the (100) surface of monoclinic (P21/c) ZrO2 (with water at a chemical potential of -1.0 eV from a free molecule's energy at 0 K, lowest termination found) was studied in r2SCAN+rVV10 (remark: this method missed its lab check), where its surface energy equals 1.06 J/m².